Calculated properties

formula & space group & system & theory & result \\
\hline
SnCdTe$_2$ & P3m1, trigonal & +1.5% isotropic strain within the (0001) plane & r2SCAN+rVV10 & lowest optical phonon at the zone centre (negative if imaginary) 16.14 cm⁻¹ \\
CuHf$_{2}$B$_{2}$ & Cmmm, no. 65 & - & PET-OMAD-S (machine-learned potential) & lowest optical phonon at the zone centre (negative if imaginary) 127.0 cm⁻¹ \\
MgCdZn$_2$S$_4$ & R3m, rhombohedral & -2.4% [11$\bar{2}$0] uniaxial strain & GGA-PBEsol & lowest optical phonon at the zone centre (negative if imaginary) 39.92 cm⁻¹; mean electronic relative permittivity 5.651; long-wavelength refractive index (mean over directions) 2.377 \\
ordered Sn$_{0.3}$Si$_{0.7}$ & I$\bar{4}$m2, tetragonal & -1.5% biaxial (001) strain at constant perpendicular cell length & SevenNet-0 (machine-learned potential) & lowest optical phonon at the zone centre (negative if imaginary) 34.63 cm⁻¹ \\
zirconium triselenide & P2$_1$/m, monoclinic & -2% [010] uniaxial strain & rVV10 & lowest optical phonon at the zone centre (negative if imaginary) 43.05 cm⁻¹ \\
NS$_2$O & P$\bar{1}$, triclinic & under 4 GPa & rVV10 & lowest optical phonon at the zone centre (negative if imaginary) 44.84 cm⁻¹ \\
NaPSe3 & C2/m & - & GGA-PBEsol & lowest optical phonon at the zone centre (negative if imaginary) 33.48 cm⁻¹; mean electronic relative permittivity 8.652; long-wavelength refractive index (mean over directions) 2.941 \\
tungsten disilicide & Fddd, orthorhombic & - & MACE-MPA-0 (machine-learned potential) & lowest optical phonon at the zone centre (negative if imaginary) 128.6 cm⁻¹ \\
Sc$_2$AgGa & Fm$\bar{3}$m, cubic & - & GGA-PBEsol & lowest optical phonon at the zone centre (negative if imaginary) 85.69 cm⁻¹ \\
TlMgBiBr$_6$ & P312, trigonal & - & LDA & lowest optical phonon at the zone centre (negative if imaginary) 13.87 cm⁻¹; mean electronic relative permittivity 4.747; long-wavelength refractive index (mean over directions) 2.179 \\
diniobium carbide & P$\bar{3}$m1, trigonal & +0.8% isotropic strain within the (10$\bar{1}$0) plane & GGA-PBEsol & lowest optical phonon at the zone centre (negative if imaginary) 157.7 cm⁻¹ \\
PdAuZn & I4mm, tetragonal & +0.75% isotropic strain within the (001) plane & r²SCAN & lowest optical phonon at the zone centre (negative if imaginary) 93.59 cm⁻¹ \\
CdZn3S2Te2 & R3m & - & PET-OMAD-S+D3(BJ) (machine-learned potential) & lowest optical phonon at the zone centre (negative if imaginary) 15.45 cm⁻¹ \\
HfCr$_5$Ga$_2$ & P$\bar{4}$m2, tetragonal & - & HSE & lowest optical phonon at the zone centre (negative if imaginary) 128.9 cm⁻¹ \\
ordered Ba$_{0.2}$Sr$_{0.8}$O & C2/m, monoclinic & - & rigid-ion Morse (force field) & lowest optical phonon at the zone centre (negative if imaginary) 78.79 cm⁻¹ \\
MgCa$_3$O$_4$ & Cmmm, orthorhombic & - & GGA-PBEsol & lowest optical phonon at the zone centre (negative if imaginary) 141.5 cm⁻¹; mean lattice thermal conductivity at 300 K 8.508 W/(m K); mean lattice thermal conductivity at 300 K with a single isotope of each element 8.598 W/(m K) \\
Cs2Na2HgSb2 & R-3m & - & r2SCAN+D3(BJ) & lowest optical phonon at the zone centre (negative if imaginary) 21.34 cm⁻¹ \\
InGeBi & Cm, monoclinic & - & HSE & lowest optical phonon at the zone centre (negative if imaginary) 23.92 cm⁻¹ \\
TaNbAsP & Pc & +0.5% biaxial strain in the (010) plane & SOGGA & lowest optical phonon at the zone centre (negative if imaginary) 116.2 cm⁻¹ \\
lonsdaleite silicon & - & - & SCC-DFTB (tight binding) & lowest optical phonon at the zone centre (negative if imaginary) 125.6 cm⁻¹ \\
Zr2Ti3VO2 & Imm2 & -3.6% uniaxial strain along [010] & GGA-PBEsol & lowest optical phonon at the zone centre (negative if imaginary) 147.5 cm⁻¹ \\
ordered Ga$_{0.4}$Sc$_{0.6}$N & R3m, rhombohedral & - & MACE-MPA-0 (machine-learned potential) & lowest optical phonon at the zone centre (negative if imaginary) 45.10 cm⁻¹ \\
Ga$_2$NAs & P$\bar{4}$m2, tetragonal & shear strain of +4.5% between the [110] and [001] directions & GGA-PBEsol & lowest optical phonon at the zone centre (negative if imaginary) 59.11 cm⁻¹ \\
MgGeS2 & P63mc & - & LDA & lowest optical phonon at the zone centre (negative if imaginary) 28.50 cm⁻¹ \\